Simulation summary

1. α-cristobalite GeO2 (P41212): rev-vdW-DF2 C33 43.47 GPa, C44 43.53 GPa, Poisson's ratio (Voigt–Reuss–Hill average) 0.164, aggregate compressional wave velocity VP 3.881 km s⁻¹, transverse acoustic velocity vT in polycrystalline form 2.460 km s⁻¹, Debye temperature derived from elastic moduli 331.1 K; vs measured: GeO2 (amorphous): longitudinal speed of sound = 3510 m/s; GeO2 (amorphous, vitreous): Poisson's ratio = 0.197 (298 K); GeO2 (rutile, P42/mnm): transverse speed of sound = 4.9 km/s (298 K); GeO2 (tetragonal, P42/mnm): Debye temperature = 870 K
2. RbCd4P2Sb (R-3m): PET-OMat-S (machine-learned potential) G_VRH 16.79 GPa, E_Hill 43.05 GPa, C11 70.09 GPa, C12 26.31 GPa, C13 18.49 GPa, C33 41.99 GPa
3. BaCaFeN2 (C2/m): HSE highest spin moment of any atom 1.919 μ_B
4. SbS3 (Cmcm): r²SCAN+D3(BJ) formation energy from the elements -0.10 eV per atom
5. CaLa2HfO6 (R-3): DD-r²SCANH theoretical minimum direct band gap 7.069 eV, median energy of optical transitions 11.11 eV
6. BaEuAg2Cu2Ge4 (C222): HISS net magnetic moment μ 0.70 μ_B/atom
7. Ni2Cu3 (Immm): SevenNet-l3i5 (machine-learned potential) (remark: without LO-TO splitting) ω_max(Γ) 272 cm-1
8. YUO4 (P4/mmm), +0.8% biaxial strain in the (001) plane: HSE net magnetic moment μ 0.17 μ_B/atom
9. As2Te5 (C2/m), +2% biaxial strain in the (100) plane, other dimensions held: SOGGA DOS near EF (about ±0.2 eV) 0.153 states/eV per atom
10. TaMoCo3Cu (R3m): GGA-PBEsol formation energy from the elements -0.02 eV per atom
11. ilmenite-type ZnSnO3 (R-3), -3% uniaxial strain along [0001]: PBEsol+D3 hole conductivity effective mass (directional harmonic mean) 2.387 mₑ, total energy per atom referenced to zero strain 4.931 meV atom⁻¹, axial stress under uniaxial loading (tensile positive) -5.055 GPa
12. Ba2RuPdZn (Imm2): SOGGA11 mean atomic volume 26.1 Å³/atom
13. PdSn3P4 (I-42m): SevenNet-l3i5 (machine-learned potential) formation energy from the elements -0.08 eV per atom
14. Y6As5S (C2/m): SevenNet-0 (machine-learned potential) G_VRH 37.25 GPa, E_Hill 96.20 GPa, Poisson's ratio (Voigt–Reuss–Hill average) 0.291, aggregate compressional wave velocity VP 4.862 km s⁻¹, transverse acoustic velocity vT in polycrystalline form 2.638 km s⁻¹, Debye temperature derived from elastic moduli 302.5 K
15. B2 Mo0.5W0.5: HSE12s theoretical band gap Eg 0.00 eV
16. RbMnCl3 (P4/mbm), spins parallel: PBEsol+U net magnetic moment μ 1.00 μ_B/atom